Calculated properties

The band of the Si-O stretch of OH bonded to La and Si (one mode per cell) at the reacting site after the step La-O-H* + Hf(NMe2)4 → La-O-Hf(NMe2)3* + HNMe2 (earlier: LaCp3 binds at O-H and loses Cp as CpH, then H2O replaces the grafted group's Cp with OH, releasing CpH (twice)) on (101) surface of α-cristobalite SiO₂ with 4.9 Q³ silanols/nm² (1.6 nm² cell) was studied in rev-vdW-DF2 (remark: such values missed their lab check in r2SCAN+rVV10; other bonds also changed, which the equation doesn't show; the product may have lower forms), where its harmonic wavenumber equals 836 cm-1.
The S PKA in MoS₂ (2H polytype, bonded to 3 Mo, 150-atom cell at 0 K, at r2SCAN+rVV10's lattice, kicked about 3° off the line of one of its bonds, away from that neighbour, 98° from pointing at a bonded neighbour, 133° from the c axis, on a line that passes 0.2 Å from the S atom 4.8 Å ahead, one trajectory after a recoil of 9.09 eV) was studied in PBEsol on r2SCAN geometries (remark: not checked against measurements), where its potential energy over the perfect crystal's (at the trajectory's highest frame) equals 7.71 eV.
A strontium-for-indium substitution in InAl₇N₈ [Cm, no. 8] (an ordered alloy) was studied in HSE06 hybrid DFT (remark: a charge may not be stable; a further charge may be stable; not checked against measurements), where its highest stable charge equals 1 e.
Sn-substituted Zn₀.₆₇Mg₀.₃₃O in the zinc blende structure, 4.17% of cation sites, charge-balanced by empty cation sites (4.17% of cation sites) (stress-free, one quasi-random Zn28Mg16Sn2O48 cell) was studied in r2SCAN+rVV10, where its mean Bader charge of Zn equals 1.27 e, its mean Bader charge of Mg equals 1.73 e, its mean Bader charge of Sn equals 2.36 e and its mean Bader charge of O equals -1.42 e.
Within ωB97X-D3(BJ), the entrance-channel complex of the gas-phase RhCl₃ + Si₂H₆ → Rh(SiH₃)₂Cl₃ oxidative addition (singlet) (remark: a ground state's spin is unsure) is found to have an entropy at 298 K and 1 bar relative to the separated reactants of -171.3 J/(mol K).
A cobalt-for-aluminum substitution in alpha-Al₂O₃ [R3̄c, no. 167] (net spin 0 μB at charge 0 and 1 μB at charge -1, in a metastable form at charge -1) was studied in DD-r2SCAN (remark: a lower electronic state was found; a real capture probably passes through an excited state; such barriers missed their lab check, and real ones can be far lower), where its Marcus capture barrier (electron capture at charge 0) equals 2.45 eV, its classical capture barrier from the configuration-coordinate curves (hole capture at charge -1) equals 1.22 eV and its Marcus capture barrier (hole capture at charge -1) equals 1.06 eV.
The zirconium–silicon complex (Zr_Hf–Si_Hf) in polar orthorhombic HfO₂ [Pca2₁, no. 29] (charge -1, spin 1/2, about C1 symmetry, nucleus: O with 3 Hf at 2.08 to 2.14 Å, 2.61 Å from the atom with the most spin) was studied in r2SCAN on HSE06 geometries (remark: the electron may be partly the host's own; in a test radical the isotropic part was over 25% off the all-electron value), where its isotropic ¹⁷O hyperfine coupling a equals -51.6 MHz and its axial ¹⁷O hyperfine coupling b (A∥ = a + 2b) equals -4.95 MHz.
Within r2SCAN+rVV10 with HSE06 band edges, aluminum in an interstitial position in α-GeTe (remark: a charge may not be stable; a lower state may be missing; this method missed its lab check) is found to have a highest stable charge of 3 e.
The yttrium–silicon complex (Y_La–Si_La) in hexagonal La₂O₃ (charge +1, C1 but nearly Cs symmetry) was studied in HSE06 at r2SCAN's lattice, where its mean distance from Si to 4 O neighbours (for the defect's Si) equals 1.654 Å.
diffusion of the pair of substitutional Zn and a vacancy on Ni sites in bulk CsCl-type NiAl was studied in RPBE (remark: not checked against measurements), where its migration barrier equals 2.41 eV.
gaseous PtOCl (name: chlorooxoplatinum) was studied in binary-encounter-Bethe (BEB) theory on Hartree-Fock orbitals with an ωB97M-V threshold (remark: not checked against measurements; its ionization threshold is unsure; Hartree-Fock's electronic state differs from DFT's, so it's rougher; a ground state's spin is unsure; spin-contaminated), where its electron-impact ionization rate coefficient (Maxwellian electrons, kT = 2 eV) equals 1.3e-16 m³/s, its electron-impact ionization rate coefficient (Maxwellian electrons, kT = 3 eV) equals 1.3e-15 m³/s and its electron-impact ionization rate coefficient (Maxwellian electrons, kT = 5 eV) equals 9.8e-15 m³/s.
Within r2SCAN+rVV10, O-vacancy defect near the interface between GeO₂ and Ge(001) (5.1 Å into the amorphous GeO2 from interface 2, total charge 0, reaction: Ge-Ge + a free H atom → Ge• + H-Ge, or a bridge of H) (remark: one path at one site in one model; the start was held apart, and is no minimum; a doubtful saddle; may include a change elsewhere in the stack; no saddle lies above both ends; not checked against measurements) is found to have a forward barrier of 0.00 eV.